With HSE06, we obtain for YInAs2O8 (I-4m2) an electronic permittivity of 3.38, a refractive index of 1.84, a birefringence of 0.123, a reflectance below the gap of 0.087 and an electronic polarisability of 16.0 Å³ per formula unit.
Calculations on positive charge carriers (holes) in SrBa5Te6 (C2/m) with HSE06 with spin–orbit coupling yield a highest power factor over relaxation time (with a coefficient of at least 100 microvolt per K, 600 K) of 19 ×10¹⁰ W/(m K² s).
Calculations on n-type conduction in C3H4AgN3 (Pna21) with HSE06 with spin–orbit coupling yield a highest power factor over relaxation time (300 K) of 17 ×10¹⁰ W/(m K² s), a highest power factor over relaxation time (600 K) of 31 ×10¹⁰ W/(m K² s) and a highest power factor over relaxation time (900 K) of 36 ×10¹⁰ W/(m K² s).
With r²SCAN, we obtain for yttrium borate (YBO3) (Cmcm) (at 300 K) a frequency below which heat is carried in 100 nm grains (50%) of 96 cm-1 and a frequency below which heat is carried in 100 nm grains (90%) of 265 cm-1.
Calculations on sodium magnesium hydride (NaMgH3) (Pnma) (at 300 K) with r²SCAN yield a median free path (heat carriers) of 40 nm, a median speed (heat carriers) of 4.0 km/s and a median lifetime (heat carriers) of 8.9 ps.
With r²SCAN, we obtain for PtNi3Si4 (P21/m) (at 600 K) (remark: metallic, and in good metals electrons carry most of the heat; by r2SCAN, their part is 44 W/(m K) at 300 K; the lattice part leaves out scattering by electrons, so may be too high) a lattice thermal conductivity of 2.5 W/(m K), an isotopically pure lattice thermal conductivity of 2.5 W/(m K), a lattice thermal conductivity in 100 nm grains of 1.9 W/(m K), a lattice thermal diffusivity of 0.80 mm²/s, an isochoric heat capacity of 3.15 MJ/(m³ K) and a heat capacity weighted anharmonic linewidth percent of frequency of 3.0.
Calculations on Ba2GaAlTe5 (Cmc21) with r2SCAN+rVV10 yield a non-polar reference's energy above the crystal of 108 meV/atom.
With HSE06 with spin–orbit coupling, we obtain for n-type conduction in VNa3O3S (R3c) (remark: The electrons are so heavy that they may hop rather than move in bands, which the calculation assumes) a Seebeck coefficient at 600 K (doping 1e+18 per cm³) of -836 μV/K, a Seebeck coefficient at 600 K (doping 1e+19 per cm³) of -638 μV/K, a Seebeck coefficient at 600 K (doping 1e+20 per cm³) of -440 μV/K and a Seebeck coefficient at 600 K (doping 1e+21 per cm³) of -241 μV/K.
With r²SCAN, we obtain for LaGaSe2 (Pm) (remark: signs depend on the cell's orientation) a second-harmonic coefficient (d33) of -43.3 pm/V, a second-harmonic coefficient (d11) of -32.8 pm/V, a second-harmonic coefficient (d32) of 31.0 pm/V, a second-harmonic coefficient (d12) of -20.3 pm/V, a second-harmonic coefficient (d31) of 15.0 pm/V and a second-harmonic coefficient (d13) of -14.5 pm/V.
With PBEsol on HSE06 bands, we obtain for n-type conduction in AlInN2 (Pmc21) a density of states mass of all valleys at 300 K of 0.22 m_e, an effective density of states at 300 K of 0.26 ×10¹⁹ per cm³, a modelled Seebeck coefficient at 1e18 per cm3 at 300 K of -260 μV/K, a modelled highest power factor at 300 K of 10 μW/(cm K²), an electronic permittivity of 5.20 and a static permittivity of 9.9.
With r²SCAN, we obtain for RbLiB2H8 (Cmc21) (remark: has imaginary modes) a most imaginary phonon frequency of -77 cm-1, a highest phonon frequency of 2473 cm-1 and a highest longitudinal phonon frequency at gamma of 2467 cm-1.
Calculations on half-Heusler IrZrAs (F-43m) with r²SCAN yield a rms displacement along one axis at 298 K (Zr) of 0.061 Å, a rms displacement along one axis at 298 K (Ir) of 0.064 Å and a rms displacement along one axis at 298 K (As) of 0.067 Å.
Calculations on Rb3CO3F (R-3c) with r²SCAN yield a strongest infrared line of 1373 cm-1, a strongest infrared line's intensity of 2558 km/mol, a total infrared intensity of 3301 km/mol and a highest polar longitudinal frequency of 1439 cm-1.
Calculations on MnNiS4 (C2/m) (at 600 K) with r2SCAN+rVV10 yield a median free path (heat carriers) of 34 nm, a median speed (heat carriers) of 3.2 km/s and a median lifetime (heat carriers) of 9.3 ps.
With r²SCAN, we obtain for ZnMgS2 (Pmn21) (at 600 K) a frequency below which heat is carried (50%) of 53 cm-1 and a frequency below which heat is carried (90%) of 136 cm-1.
With r2SCAN with spin–orbit coupling, we obtain for holes in Ag4SiO4 (P42/n) (remark: The undoped crystal's own electrons and holes change the coefficient by 10 μV/K or more up to 10¹⁸ per cm³ at 900 K, and the second set's often at heavier doping and lower temperature too. Those values hang on the gap, and on giving electrons and holes the same relaxation time. r2SCAN usually makes a gap too narrow. HSE06 gives these bands a gap of 1.84 eV) a Seebeck coefficient at 600 K (doping 1e+18 per cm³) of 680 μV/K, a Seebeck coefficient at 600 K (doping 1e+19 per cm³) of 482 μV/K, a Seebeck coefficient at 600 K (doping 1e+20 per cm³) of 287 μV/K and a Seebeck coefficient at 600 K (doping 1e+21 per cm³) of 115 μV/K.